Computed values

When Cs2K2ZrSe4 (space group C222, orthorhombic) is calculated with GAM (remark: doubtful), the direction-averaged hole mass mh (harmonic mean) is 3.467 mₑ.